Co at the Cu(111)/Al-terminated wurtzite AlN(0001) coincidence interface, most favorable segregation site, 1 solute per 0.72 nm², supercell with 13:9 surface cells, rotation angle 13.9°, in-plane strains in AlN of -2.2% and -2.2%
functional: DFT-r2SCAN
remark: an idealized interface, with no sites tried inside the AlN
minimum Co-Cu distance from the solute: 2.49 angstrom
minimum Co-Al distance from the solute: 2.67 angstrom
minimum Co-N distance from the solute: 2.83 angstrom
Hirshfeld-partitioned magnetic moment of solute Co: 1.79 μB
site volume of the Co solute from Voronoi tessellation: 12.8 Å^3